Within DFT-PBEsol, a neutral F interstitial defect in LaCoN₃ in C2/m (30 atoms per supercell, pure elements as reference) is found to have an E_form of -3.98 eV.

A neutral Al-on-Nb antisite defect in Heusler NbCo₂Al in Fm-3m (32 atoms per supercell, pure elements as reference) was studied in mBEEF (remark: doubtful: it includes the strain energy of another functional's geometry), where its E_form equals 0.13 eV.

Within DFT-HSE06, a neutral Ni vacancy defect (4-fold site) in La₂Ni₃Zn₅ in P-4m2 (30 atoms per supercell, pure elements as reference) (remark: doubtful: it includes the strain energy of another functional's geometry) is found to have an E_form of 0.64 eV.

Within DFT-PBEsol, a neutral In vacancy defect (9-fold site) in Ni₃AuIn₂ in P-6m2 (36 atoms per supercell, pure elements as reference) is found to have an E_form of 3.05 eV.

A neutral P vacancy defect in Ga₄N₂PAs in Pm (32 atoms per supercell, pure elements as reference) was studied in PET-OMAD-S (machine-learned potential), where its E_form equals 0.40 eV.

A neutral Ba interstitial in BaAu2GeSn in P4/nmm (30-atom cell, from the pure elements) was studied in PET-OMAD-S (machine-learned potential), where its E_form equals 2.26 eV.

Within DFT-r2SCAN, a neutral Cu vacancy defect in Pt₂CuIn in I4/mmm (32 atoms per supercell, pure elements as reference) is found to have an E_form of 0.67 eV.

A neutral Pt vacancy defect in MgPtCu₄ in F-43m (24 atoms per supercell, pure elements as reference) was studied in r2SCAN+SOC, where its E_form equals 2.22 eV.

Within DFT-PBEsol, a neutral Ar interstitial defect in Mg₃Sc₄Ru in P4/mmm (32 atoms per supercell, pure elements as reference) is found to have an E_form of 4.88 eV.

A neutral Au vacancy defect (next to 4 Al, 6 Au, 1 Mg and 3 Sc) in MgScAu₄Al₂ in R-3m (32 atoms per supercell, pure elements as reference) was studied in WC (remark: doubtful: it includes the strain energy of another functional's geometry), where its E_form equals 1.27 eV.

Within DFT-r2SCAN, a neutral S interstitial in La6GeAs3S2 in P-1 (36-atom cell, from the pure elements) is found to have an E_form of -0.56 eV.

A neutral Co-on-Ir antisite defect (next to 8 Co and 4 Ir) in Ir₃Co₅ in I4/mmm (in the iridium-rich limit, using a cell of 32 atoms) was studied in DFT-PBEsol, where its E_form equals -0.04 eV.

Within DFT-r2SCAN, a neutral Pd vacancy defect in Mg₅Pd in P4/mmm (in the palladium-rich limit, using a cell of 24 atoms) is found to have an E_form of 1.77 eV.

A neutral Hg vacancy defect (site 1 of 3) in pinchite (Hg₅O₄Cl₂) (44 atoms per supercell, pure elements as reference) was studied in SevenNet-0 (machine-learned potential), where its E_form equals 2.13 eV.

Within MS1, a neutral Nb-on-W antisite defect in Nb₂WCrC₂ in P4mm (24 atoms per supercell, pure elements as reference) (remark: doubtful: it includes the strain energy of another functional's geometry) is found to have an E_form of -0.36 eV.

Within BLYP, a neutral Hg vacancy defect (site 3 of 3) in Hg₃Zn₂SeTe₄ in Imm2 (30 atoms per supercell, pure elements as reference) (remark: doubtful: it includes the strain energy of another functional's geometry) is found to have an E_form of 0.77 eV.

A neutral Ir vacancy defect (site 2 of 3) in W₄Ir₅Zn in P4/mmm (40 atoms per supercell, pure elements as reference) was studied in MACE-MPA-0 (machine-learned potential), where its E_form equals 3.60 eV.

Within DFT-PBEsol, a neutral Mg vacancy (next to 8 Mg, 2 Sc and 2 Zr) in Mg3ScZr2 in C2/m (36-atom cell, from the pure elements) is found to have an E_form of 1.42 eV.

A neutral P vacancy defect in Y₄SnPTe₂ in P2/m (32 atoms per supercell, pure elements as reference) was studied in PET-OMat-S (machine-learned potential), where its E_form equals 4.02 eV.

Within DFT-PBEsol, a neutral Al vacancy defect (site 3 of 3) in GaAlO₃ in Cm (30 atoms per supercell, pure elements as reference) is found to have an E_form of 11.65 eV.

A neutral Zn vacancy defect in MnZnSnSe₄ in Imma (28 atoms per supercell, pure elements as reference) was studied in DFT-PBEsol, where its E_form equals 0.57 eV.

A neutral Sb vacancy defect (site 2 of 7) in In₅Al₃PSb₇ in Pm (32 atoms per supercell, pure elements as reference) was studied in vdW-DF2 (remark: doubtful: it includes the strain energy of another functional's geometry), where its E_form equals 1.22 eV.

Within BEEF-vdW, a neutral Co vacancy defect in W₃CoB₃ in Cmcm (42 atoms per supercell, pure elements as reference) (remark: doubtful: it includes the strain energy of another functional's geometry) is found to have an E_form of 1.52 eV.

Within DFT-HSE06, a neutral Sn-on-Pd antisite defect (site 1 of 3) in Pd₄NiCuSn₂ in Pmmm (32 atoms per supercell, pure elements as reference) (remark: doubtful: it includes the strain energy of another functional's geometry) is found to have an E_form of 1.56 eV.

Within AM05, a neutral Al-on-Hf antisite defect in Hf₂Ga₂Al in Fdd2 (30 atoms per supercell, pure elements as reference) (remark: doubtful: it includes the strain energy of another functional's geometry) is found to have an E_form of 2.18 eV.

A neutral Ga-on-Ba antisite defect in BaGa in P6₃/mmc (in the barium-rich limit, using a cell of 24 atoms) was studied in optB88-vdW (remark: doubtful: it includes the strain energy of another functional's geometry), where its E_form equals 0.46 eV.

A neutral Mg-on-Au antisite defect (next to 6 Au, 1 Ga and 7 Mg) in Mg₅Au₆Ga in C2/m (24 atoms per supercell, pure elements as reference) was studied in DFT-HSE06 (remark: doubtful: it includes the strain energy of another functional's geometry), where its E_form equals 0.73 eV.

A neutral Li vacancy defect in LiZr₃ in I4/mmm (in the zirconium-rich limit, using a cell of 32 atoms) was studied in DFT-PBEsol, where its E_form equals 2.30 eV.

Within DFT-HSE06, a neutral B interstitial defect in Mg₈In in I4/mmm (in the magnesium-rich limit, using a cell of 27 atoms) (remark: doubtful: it includes the strain energy of another functional's geometry) is found to have an E_form of 1.16 eV.

A neutral Al vacancy defect in InGa₂AlO₆ in R-3 (40 atoms per supercell, pure elements as reference) was studied in MACE-MPA-0+D3(BJ) (machine-learned potential), where its E_form equals 11.99 eV.

Within DFT-HSE06, a neutral Se-on-Hg antisite in Cd2Hg2SeTe3 in Amm2 (32-atom cell, from the pure elements) (remark: doubtful: it includes the strain energy of another functional's geometry) is found to have an E_form of 1.79 eV.

Within GAM, a neutral Nb vacancy defect in Ti₂NbGe₂ in P4/mbm (40 atoms per supercell, pure elements as reference) (remark: doubtful: it includes the strain energy of another functional's geometry) is found to have an E_form of 4.28 eV.